Calculated properties

Ca3YLu2Rh6 (Cmmm) / r2SCAN meta-GGA / formation energy -0.7 eV/atom
NaRbO2 (Imm2) / r2SCAN meta-GGA / formation energy -1.1 eV/atom